First-principles data

Sn3CGe2 [P3m1] by DFT-r2SCAN (remark: doubtful) -> density of states within about 0.2 eV of the Fermi level 0.097 states/eV per atom
PdNiGe2 [Pmn21], (100) surface plane, 7.0 Å film by DFT-PBEsol -> density of states within about 0.2 eV of the Fermi level 0.460 states/eV per atom